Simulation summary

Crystal & Symmetry & System & Method & Remark & Result \\
\hline
CuPt-ordered InGaAs2 & R3m & (11-20) surface, 10.4 Å film & DFT-PBEsol & - & average distance from each atom to its closest neighbor 2.486 angstrom; film thickness (nucleus to nucleus) 9.059 angstrom; smallest interatomic separation 2.428 angstrom \\
(11$\bar{2}$0)-oriented ZnHgSe$_{2}$ surface & P3m1 & slab thickness = 8.3 Å & DFT-r2SCAN & - & average distance from each atom to its closest neighbor 2.463 angstrom; film thickness (nucleus to nucleus) 7.008 angstrom; smallest interatomic separation 2.387 angstrom \\
(100)-oriented AlPO$_{4}$ surface & I$\bar{4}$ & slab thickness = 5.1 Å & DFT-PBEsol & - & average distance from each atom to its closest neighbor 1.577 angstrom; film thickness (nucleus to nucleus) 2.353 angstrom; smallest interatomic separation 1.534 angstrom \\
(100)-oriented ZrLuSb surface & I4/mmm & slab thickness = 8.5 Å & DFT-PBE & - & average distance from each atom to its closest neighbor 3.045 angstrom; film thickness (nucleus to nucleus) 6.720 angstrom; smallest interatomic separation 2.994 angstrom \\
(110)-oriented SnPtMgLi surface & F$\bar{4}$3m & slab thickness = 6.8 Å & DFT-PBEsol & - & average distance from each atom to its closest neighbor 2.701 angstrom; film thickness (nucleus to nucleus) 5.512 angstrom; smallest interatomic separation 2.622 angstrom \\
(100)-oriented Al$_{5}$Ni surface & C2/m & slab thickness = 6.7 Å & DFT-PBE & - & average distance from each atom to its closest neighbor 2.674 angstrom; film thickness (nucleus to nucleus) 4.654 angstrom; smallest interatomic separation 2.629 angstrom \\
Co & - & (001) film, about 14 Å thick, with Rh for the outermost Co & DFT-PBEsol & - & average distance from each atom to its closest neighbor 2.450 angstrom; thickness d from the bottommost to the topmost atom 12.42 angstrom; distance from a substituted site to the nearest host atom in the film 2.560 angstrom \\
(110)-oriented TaTiVC$_{3}$ surface & I4mm & slab thickness = 6.5 Å & DFT-PBEsol & - & average distance from each atom to its closest neighbor 2.060 angstrom; film thickness (nucleus to nucleus) 4.485 angstrom; smallest interatomic separation 1.940 angstrom \\
RuIr5 & C2/m & (100) surface, 4.4 Å film & DFT (LDA) & - & average distance from each atom to its closest neighbor 2.591 angstrom; film thickness (nucleus to nucleus) 2.112 angstrom; smallest interatomic separation 2.573 angstrom \\
LaIr2As2 & P4/nmm & (110) surface, 6.5 Å film & DFT-PBE & - & average distance from each atom to its closest neighbor 2.600 angstrom; film thickness (nucleus to nucleus) 4.785 angstrom; smallest interatomic separation 2.414 angstrom \\
(100)-oriented AlGa$_{2}$As$_{3}$ surface & Imm2 & slab thickness = 4.0 Å & DFT-r2SCAN & - & average distance from each atom to its closest neighbor 2.385 angstrom; film thickness (nucleus to nucleus) 2.475 angstrom; smallest interatomic separation 2.383 angstrom \\
(110)-oriented rock-salt CrN surface & - & slab thickness = 7.2 Å & DFT-PBEsol & not the ground state; doubtful & average distance from each atom to its closest neighbor 1.920 angstrom; film thickness (nucleus to nucleus) 5.842 angstrom; smallest interatomic separation 1.868 angstrom \\
(0001)-oriented TaGeSi surface & P3$_{2}$12 & slab thickness = 6.6 Å & DFT-PBEsol & - & average distance from each atom to its closest neighbor 2.617 angstrom; film thickness (nucleus to nucleus) 4.759 angstrom; smallest interatomic separation 2.530 angstrom \\
(110)-oriented cubic BAs surface & - & slab thickness = 5.1 Å & DFT-PBE & - & average distance from each atom to its closest neighbor 2.051 angstrom; film thickness (nucleus to nucleus) 3.796 angstrom; smallest interatomic separation 2.038 angstrom \\
(10$\bar{1}$0)-oriented InN surface & - & slab thickness = 9.3 Å & DFT-PBE & - & average distance from each atom to its closest neighbor 2.119 angstrom; film thickness (nucleus to nucleus) 7.267 angstrom; smallest interatomic separation 2.063 angstrom \\
(010)-oriented MnP-type PdGe surface & Pnma & slab thickness = 3.5 Å & DFT-r2SCAN & - & average distance from each atom to its closest neighbor 2.517 angstrom; film thickness (nucleus to nucleus) 2.658 angstrom; smallest interatomic separation 2.517 angstrom \\
(11$\bar{2}$0)-oriented WC-type VN surface & P$\bar{6}$m2 & slab thickness = 5.4 Å & DFT-PBEsol & - & average distance from each atom to its closest neighbor 1.942 angstrom; film thickness (nucleus to nucleus) 3.854 angstrom; smallest interatomic separation 1.885 angstrom \\
SiO$_{2}$ & - & thin film exposing the (001) face, approximately 9 Å thick, with S on the outermost O sites & DFT-PBE & - & average distance from each atom to its closest neighbor 1.677 angstrom; distance from a substituted site to the nearest host atom in the film 1.946 angstrom \\
(001)-oriented orthorhombic Mo$_{2}$C surface & - & slab thickness = 5.2 Å & DFT-PBEsol & - & average distance from each atom to its closest neighbor 2.054 angstrom; film thickness (nucleus to nucleus) 3.739 angstrom; smallest interatomic separation 2.052 angstrom \\
PtFe$_{3}$ & - & thin film exposing the (111) face, approximately 11 Å thick, with Mn on the outermost Fe sites & DFT-PBEsol & - & average distance from each atom to its closest neighbor 2.580 angstrom; thickness d from the bottommost to the topmost atom 8.691 angstrom; distance from a substituted site to the nearest host atom in the film 2.594 angstrom \\
(100)-oriented AuZnGe$_{2}$ surface & Pmn2$_{1}$ & slab thickness = 6.0 Å & DFT-PBE & - & average distance from each atom to its closest neighbor 2.564 angstrom; film thickness (nucleus to nucleus) 4.874 angstrom; smallest interatomic separation 2.501 angstrom \\
(11$\bar{2}$0)-oriented Al$_{6}$YLa surface & P$\bar{6}$m2 & slab thickness = 9.6 Å & DFT-PBEsol & - & average distance from each atom to its closest neighbor 2.818 angstrom; film thickness (nucleus to nucleus) 9.024 angstrom; smallest interatomic separation 2.706 angstrom \\
B2Te5 & I4/m & (100) surface, 16.0 Å film & DFT-PBE & - & average distance from each atom to its closest neighbor 2.365 angstrom; film thickness (nucleus to nucleus) 14.45 angstrom; smallest interatomic separation 2.250 angstrom \\
(110)-oriented Pb$_{2}$SeTe surface & Pmc2$_{1}$ & slab thickness = 15.9 Å & DFT-PBEsol & - & average distance from each atom to its closest neighbor 2.977 angstrom; film thickness (nucleus to nucleus) 12.87 angstrom; smallest interatomic separation 2.879 angstrom \\
(11$\bar{2}$0)-oriented Bi$_{2}$AuAgSr$_{2}$ surface & P$\bar{6}$m2 & slab thickness = 4.9 Å & DFT-PBE & - & average distance from each atom to its closest neighbor 2.921 angstrom; film thickness (nucleus to nucleus) 3.137 angstrom; smallest interatomic separation 2.824 angstrom \\
(100)-oriented TiHfO$_{4}$ surface & C2/m & slab thickness = 15.0 Å & DFT-PBEsol & - & average distance from each atom to its closest neighbor 1.962 angstrom; film thickness (nucleus to nucleus) 13.89 angstrom; smallest interatomic separation 1.907 angstrom \\
monoclinic In$_2$GaAlAs$_4$(010) surface & Cm, #8 & film thickness 8.3 Å & DFT-PBEsol & - & average distance from each atom to its closest neighbor 2.488 angstrom; film thickness (nucleus to nucleus) 6.899 angstrom; smallest interatomic separation 2.426 angstrom \\
(101)-oriented Mg$_{4}$SiGe surface & P4/mmm & slab thickness = 3.6 Å & DFT (LDA) & - & average distance from each atom to its closest neighbor 2.673 angstrom; film thickness (nucleus to nucleus) 1.540 angstrom; smallest interatomic separation 2.671 angstrom \\
(001)-oriented B20 CoSi surface & - & slab thickness = 8.9 Å & DFT-PBE & - & average distance from each atom to its closest neighbor 2.308 angstrom; film thickness (nucleus to nucleus) 7.349 angstrom; smallest interatomic separation 2.287 angstrom \\
AlCl3 & C2/m & sheet, 1 layer & r²SCAN+D3(BJ) & - & average distance from each atom to its closest neighbor 2.319 angstrom; thickness d from the bottommost to the topmost atom 2.651 angstrom; lattice parameter a 5.918 angstrom \\
(0001)-oriented Sn$_{2}$W surface & P6$_{2}$22 & slab thickness = 5.0 Å & DFT-r2SCAN & - & average distance from each atom to its closest neighbor 2.756 angstrom; film thickness (nucleus to nucleus) 3.161 angstrom; smallest interatomic separation 2.756 angstrom \\
(110)-oriented LaB$_{6}$ surface & Pm$\bar{3}$m & slab thickness = 5.9 Å & DFT-PBE & - & average distance from each atom to its closest neighbor 1.877 angstrom; film thickness (nucleus to nucleus) 4.659 angstrom; smallest interatomic separation 1.655 angstrom \\